DFT results

Au3CuIn [P3m1] was studied in r2SCAN-L, where its N(E) within ~0.4 eV of E$_F$ equals 0.341 states/eV per atom.

Within HISS, Cu$_2$Al$_3$ [P$\bar{3}$m1, No. 164] is found to have a N(E) within ~0.4 eV of E$_F$ of 0.196 states/eV per atom.